Calculated properties

Calculations on caesium selenate in Pnma with r2SCAN yield a magnetic moment of 0.00 μB/atom.